Calculated properties

Formula; Space group; Case; Method; Result; experiment
Bi3RhMn; Cmmm, no. 65; compare: mixture; BEEF-vdW; "E_f (BEEF-vdW) -0.096 eV atom⁻¹; BEEF-vdW ensemble standard deviation of the formation energy 0.116 eV atom⁻¹; spread in the energy relative to the mixture of competing phases 67 meV per atom; fraction of the ensemble in which it is lower in energy than the mixture of competing phases 37 %"; -
IrIn2O6; P321, no. 150; -; r2SCAN; formation energy from the elements -1.3 eV atom⁻¹; -
C14 Laves phase Ni3Mo2Si; -; -; r2SCAN; "crystal density 9.12 g/cc; decomposition energy (negative if stable) 7 meV per atom; cohesive energy per atom 5.31 eV atom⁻¹; DOS at the Fermi level 0.70 per eV per atom"; -
Ru2Sr4O9; P321, no. 150; -; r2SCAN; "shear modulus μ 48 GPa; Young modulus 123 GPa"; -
BaNi2(AsO4)2; R-3; -; r2SCAN+U (on a learned potential's structures, which DFT didn't relax again where its forces were small, with any size correction from that potential's own relaxations); diffusion barrier of interstitial copper along the most favourable path 0.461 eV; -
Ti4CO; Imma, no. 74; (101)-oriented surface; r2SCAN; surface formation energy 2.0 J m-2; -
ScCrO3; Pnma; -; r2SCAN; "crystal density 4.85 g/cc; decomposition energy (negative if stable) 22 meV per atom; cohesive energy per atom 6.34 eV atom⁻¹"; -
chalcopyrite zinc tin arsenide; I-42d, no. 122; -; r2SCAN+rVV10; "elongation of the Wulff polyhedron 1.06; flatness of the crystal's equilibrium form 1; surface area fraction of the dominant form on the equilibrium crystal shape 34 %; weighted surface energy of the Wulff shape 0.84 J m-2; nanoparticle formation energy (size 5 nm) -0.087 eV atom⁻¹; sphericity of the equilibrium crystal shape 0.97"; -
Ag2HgGeSe4; Pmn21; -; HSE06; "theoretical lowest direct bandgap 0.58 eV; theoretical energy gap including spin-orbit interaction 0.53 eV"; -
MgZnS2; I-42d; -; r2SCAN; B0 68 GPa; -
V4ZnCu3O14; P1, no. 1; (01-1)-oriented surface; r2SCAN+U; energy of adsorption Ead of H bound to an anion -1.04 eV; -
NiFeAs4; P2/m, no. 10; -; r2SCAN; "crystal density 7.29 g/cc; decomposition energy (negative if stable) -8 meV per atom; cohesive energy per atom 3.68 eV atom⁻¹; DOS at the Fermi level 0.18 per eV per atom"; Fe0.5Ni0.5As2 (alloy, loellingite, Pnnm): density 7.28 g/cm³
MoYN2; Pnma, no. 62; dilute B solute; r2SCAN; "N-site substitutional solution enthalpy of B 1.06 eV; enthalpy of solution of B substituting for N at the solubility limit 2.49 eV; change in supercell volume on replacing one nitrogen atom with boron 4.4 Å3"; -
AlBeB; F-43m, no. 216; (110)-oriented surface; r2SCAN; surface formation energy 1.9 J m-2; -
Pd5CeAs; P4/mmm, no. 123; -; r2SCAN; "crystal density 10.19 g/cc; decomposition energy (negative if stable) 41 meV per atom; cohesive energy per atom 4.54 eV atom⁻¹; DOS at the Fermi level 1.01 per eV per atom"; -
olivine cadmium orthogermanate; -; -; a fit to the RPA's screening (on r2SCAN's bands); inverse range of the dielectric screening 1.38 Å⁻¹; -